| Formula | Symmetry | System | Method | Remark | ω_max(Γ) [cm^-1] |
|---|---|---|---|---|---|
| intermetallic BaCaMg2In2 | No. 164 | - | HSE06 hybrid DFT | without LO-TO splitting | 231 |
| lead tetrafluoride (PbF4) | No. 43 | same cell size and shape as ZrF4 | r2SCAN meta-GGA | without LO-TO splitting | 565 |
| CaPN | No. 11 | same cell size and shape as CaAsN | r2SCAN meta-GGA | without LO-TO splitting | 903 |
| CuIn4 | Pm-3m | - | DFT (PBEsol) | without LO-TO splitting | 249 |